DFT results

Task: estimate the SevenNet-0 (machine-learned potential) result for Li₂SrTaNbO₇ (P4/mmm) (2 + 2 superlattice).
Answer: bulk elastic modulus 100 GPa